Computed values

HSE06 predicts that the Mn-Fe-Pt-Ni compound MnFePtNi3 in #99 has a magnetic moment of 1.64 μ_B/atom.

rVV10 gives a two-dimensional structure of yttrium copper manganese telluride (YCuMnTe3) in #63 (1 layer) a magnetic moment of 0.79 μ_B/atom.

HSE06 predicts that the (100) facet of yttrium manganese germanide (YMn2Ge2) in #139 (3.9 Å film) has a magnetic moment of 1.60 μ_B/atom.

HSE06 predicts that the (001) surface of Ca2RhF8 in C2/m (12.7 Å film) (remark: doubtful: two programs disagree under PBEsol) has a magnetic moment of 0.09 μ_B/atom.

HISS gives Ce2Br5 in P21/m a magnetic moment of 0.43 μ_B/atom.

r2SCAN+rVV10 predicts that the (101) facet of Cr-Ni compound CrNi5 in #123 (9.5 Å film) (remark: doubtful: the cells may be in different spin or electronic states, so their differences needn't come from the stated change) has a magnetic moment of 0.62 μ_B/atom.

PBEsol gives the (100) surface of RhNi3 in I4/mmm (3.5 Å film) a magnetic moment of 0.84 μ_B/atom.

SOGGA gives a slab cut parallel to the (100) plane of scandium manganese silicide (ScMnSi) (about 8 Å thick (on the ordered crystal's own axes)) a magnetic moment of 0.70 μ_B/atom.

r2SCAN+D3(BJ) predicts that a two-dimensional structure of ruthenium iodide (RuI3) in #162 (2 layers) has a magnetic moment of 0.25 μ_B/atom.

HSE06 predicts that the (110) facet of Mn-Co-Ga compound MnCo4Ga5 in #123 (5.9 Å film) (remark: doubtful) has a magnetic moment of 1.05 μ_B/atom.

LDA predicts that the Ni-In compound Ni5In in #65 has a magnetic moment of 0.11 μ_B/atom.

HSE06 gives the (010) facet of strontium vanadium oxide (SrVO3) in #11 (7.9 Å film) a magnetic moment of 0.20 μ_B/atom.

PBEsol gives the (11-20) facet of Fe-Pt-Au compound FePt2Au in #166 (8.3 Å film) a magnetic moment of 0.94 μ_B/atom.

r2SCAN+rVV10 gives the (110) facet of LiMgPdSn-type TiFeCoSn (4.2 Å film) (remark: doubtful) a magnetic moment of 0.64 μ_B/atom.

PBEsol gives the (110) surface of RuCoGa2 in Fm-3m (6.2 Å film) (remark: doubtful) a magnetic moment of 0.17 μ_B/atom.

LDA predicts that a two-dimensional structure of MnAsSe4 in #12 (1 layer) has a magnetic moment of 0.38 μ_B/atom.

PBEsol predicts that zirconium iron antimonide (ZrFeSb) in #186 has a magnetic moment of 0.31 μ_B/atom.

HSE06 gives the (110) facet of Pt-Ni compound PtNi5 in #123 (5.5 Å film) (remark: doubtful: the run may have ended in a false, metastable or unconverged electronic or spin state) a magnetic moment of 0.85 μ_B/atom.

r2SCAN+D3(BJ) gives HfZrVTe4Se2 in #1 a magnetic moment of 0.16 μ_B/atom.

MS1 predicts that FrCsMn2Br6 in P-6m2 (remark: not the ground state) has a magnetic moment of 1.00 μ_B/atom.

HSEsol predicts that the (10-10) surface of Mn6Ge2P in P-62m (10.9 Å film) has a magnetic moment of 2.33 μ_B/atom.

PBEsol gives a slab cut parallel to the (001) plane of rubidium titanium selenide (RbTiSe2) (about 8 Å thick (on the ordered crystal's own axes)) a magnetic moment of 0.25 μ_B/atom.

LDA gives rubidium iron sulfide (RbFeS2) in #15 a magnetic moment of 0.22 μ_B/atom.

HSE06 predicts that the Mg-Nb-Co compound MgNbCo2 in #225 has a magnetic moment of 0.61 μ_B/atom.